Calculated properties

At the r²SCAN level, a neutral native arsenic interstitial (As_{i}) in Al2Ga2BAs5 (space group R3m, no. 160) (40-atom simulation cell, with respect to the elemental phases) (remark: doubtful) shows a defect formation energy of 1.32 eV.
According to MACE-MPA-0+D3(BJ) (machine-learned potential), a neutral O vacancy (next to 1 Mg, 2 Sn and 1 Zn) in MgZn3Sn2O8 (space group C2/m) (28-atom cell, from the pure elements) has a defect formation energy of 5.19 eV.
According to r2SCAN+rVV10, a neutral vacancy on the tellurium sublattice (V_{Te}) (site 6 of 6) in Hg2BeTe3 (space group P3m1, no. 156) (36-atom simulation cell, with respect to the elemental phases) (remark: doubtful: it includes the strain energy of another functional's geometry) has a defect formation energy of 1.01 eV.
At the r²SCAN level, a neutral Sn-on-Se antisite (site 1 of 2) in Sn5GeSe6 (space group C2/m) (36-atom cell, from the pure elements) (remark: doubtful: the cell's symmetry or starting geometry may have kept it from a lower structure) shows a defect formation energy of 1.63 eV.
According to GGA-PBEsol, a neutral magnesium-on-copper antisite defect (Mg_{Cu}) in Cu2IrMg (space group P4/mmm, no. 123) (32-atom simulation cell, with respect to the elemental phases) has a defect formation energy of -0.15 eV.
At the r2SCAN+SOC level, a neutral Pt vacancy (next to 12 Pt) in MoPt3 (space group P4/mmm) (36-atom cell, Mo-rich) (remark: doubtful: it includes the strain energy of another functional's geometry) shows a defect formation energy of 0.99 eV.
According to r2SCAN+SOC, a neutral arsenic-on-platinum antisite defect (As_{Pt}) in PtYAs (space group P63/mmc, no. 194) (36-atom simulation cell, with respect to the elemental phases) (remark: doubtful: it includes the strain energy of another functional's geometry) has a defect formation energy of 2.36 eV.
At the r2SCAN+D3(BJ)-ATM level, a neutral In vacancy (site 6 of 6) in In6Al2P5Sb3 (space group Pm) (32-atom cell, from the pure elements) shows a defect formation energy of 4.01 eV.
At the HSE level, a neutral vacancy on the lanthanum sublattice (V_{La}) in PtLa4 (space group I4/m, no. 87) (25-atom host supercell, Pt-rich regime) (remark: doubtful: it includes the strain energy of another functional's geometry) shows a defect formation energy of 0.27 eV.
At the DFT-LDA level, a neutral native selenium interstitial (Se_{i}) in Cu2CaSb2O4Se2 (space group I4/mmm, no. 139) (44-atom simulation cell, with respect to the elemental phases) (remark: doubtful: it includes the strain energy of another functional's geometry) shows a defect formation energy of 1.08 eV.
At the WC level, a neutral vacancy on the sulfur sublattice (V_{S}) (site 2 of 8) in ordered Cd0.75Zn0.25S (space group P3m1, no. 156) (48-atom simulation cell, with respect to the elemental phases) (remark: doubtful: it includes the strain energy of another functional's geometry) shows a defect formation energy of 3.24 eV.
According to HSE, a neutral C-on-Si antisite (next to 4 Si) in Sn3Si4C3 (space group Cm) (30-atom cell, from the pure elements) (remark: doubtful: it includes the strain energy of another functional's geometry) has a defect formation energy of 0.49 eV.
According to HSE, a neutral Ge vacancy in Mg2AgGeTe4 (space group I-42m) (32-atom cell, from the pure elements) (remark: doubtful: it includes the strain energy of another functional's geometry) has a defect formation energy of -0.24 eV.
According to LAK, a neutral Sb-on-P antisite in Al3PAsSb (space group C2221) (24-atom cell, from the pure elements) (remark: doubtful: it includes the strain energy of another functional's geometry) has a defect formation energy of 1.61 eV.
At the GGA-PBEsol level, a neutral Al-on-Cu antisite in CuCdAlS3 (space group Cm) (36-atom cell, from the pure elements) shows a defect formation energy of 1.87 eV.
According to r²SCAN, a neutral C interstitial in Ca6Ag16N (space group Im-3m) (46-atom cell, from the pure elements) has a defect formation energy of 0.87 eV.
At the r²SCAN level, a neutral indium-on-copper antisite defect (In_{Cu}) in In2Cu (space group I41/acd, no. 142) (24-atom host supercell, Cu-rich regime) shows a defect formation energy of 0.98 eV.
At the SevenNet-0 (machine-learned potential) level, a neutral vacancy on the manganese sublattice (V_{Mn}) in Zn6NiMn (space group P4/mmm, no. 123) (32-atom simulation cell, with respect to the elemental phases) shows a defect formation energy of 0.13 eV.
According to MS-B86bl, a neutral vacancy on the phosphorus sublattice (V_{P}) (site 4 of 6) in ordered In0.375Ga0.625P (space group Pmm2, no. 25) (32-atom simulation cell, with respect to the elemental phases) (remark: doubtful: it includes the strain energy of another functional's geometry) has a defect formation energy of 3.16 eV.
According to mBEEF, a neutral vacancy on the indium sublattice (V_{In}) (site 1 of 3) in AlIn3As2Sb2 (space group P1, no. 1) (32-atom simulation cell, with respect to the elemental phases) (remark: doubtful: it includes the strain energy of another functional's geometry) has a defect formation energy of 2.82 eV.
At the SG4 level, a neutral Pt vacancy (site 2 of 3) in Y2Pt4CuGe3 (space group P-4m2) (30-atom cell, from the pure elements) (remark: doubtful: it includes the strain energy of another functional's geometry) shows a defect formation energy of 1.31 eV.
At the r²SCAN level, a neutral Ta vacancy (next to 4 Mo, 4 Ta and 6 W) in Ta3W2Mo (space group Pm) (36-atom cell, from the pure elements) shows a defect formation energy of 3.86 eV.
At the HSE level, a neutral vacancy on the carbon sublattice (V_{C}) (next to 1 Mo and 3 Si) in MoW2SiC4 (space group P3m1, no. 156) (32-atom simulation cell, with respect to the elemental phases) (remark: doubtful: it includes the strain energy of another functional's geometry) shows a defect formation energy of 1.89 eV.
At the HSE level, a neutral Si-on-Sn antisite in CdSnSiO5 (space group C2/c) (48-atom cell, from the pure elements) shows a defect formation energy of -2.33 eV.
According to GGA-PBEsol, a neutral native cadmium interstitial (Cd_{i}) in Zn3Hg2CdS6 (space group P3m1, no. 156) (48-atom simulation cell, with respect to the elemental phases) has a defect formation energy of 1.01 eV.
At the GAM level, a neutral sulfur-on-tin antisite defect (S_{Sn}) in PtSn3S8 (space group R-3m, no. 166) (24-atom simulation cell, with respect to the elemental phases) (remark: doubtful: it includes the strain energy of another functional's geometry) shows a defect formation energy of 3.52 eV.
According to MACE-MPA-0 (machine-learned potential), a neutral selenium-on-lead antisite defect (Se_{Pb}) (next to 3 S and 3 Te) in Pb8S3SeTe4 (space group R-3m, no. 166) (32-atom simulation cell, with respect to the elemental phases) has a defect formation energy of 1.79 eV.
At the GGA-PBEsol level, a neutral chromium-on-gallium antisite defect (Cr_{Ga}) in GaRh6Cr (space group P4/mmm, no. 123) (32-atom simulation cell, with respect to the elemental phases) shows a defect formation energy of 0.82 eV.
At the r²SCAN level, a neutral vacancy on the indium sublattice (V_{In}) (3-fold site) in In5PtBa (space group P4/mmm, no. 123) (28-atom simulation cell, with respect to the elemental phases) shows a defect formation energy of 0.86 eV.
According to r²SCAN, a neutral vacancy on the oxygen sublattice (V_{O}) (site 2 of 7) in Na2S2O7 (space group P-1, no. 2) (44-atom simulation cell, with respect to the elemental phases) has a defect formation energy of 2.63 eV.
At the r²SCAN level, a neutral vacancy on the tungsten sublattice (V_{W}) in CuWTi2 (space group P4/mmm, no. 123) (32-atom simulation cell, with respect to the elemental phases) shows a defect formation energy of 1.98 eV.
According to AM05, a neutral vacancy on the molybdenum sublattice (v_{Mo}) (next to 2 Mo and 6 V) in Mo5V3 (space group Im-3m, no. 229) (32-atom host supercell, Mo-rich regime) (remark: doubtful: it includes the strain energy of another functional's geometry) has a defect formation energy of 4.11 eV.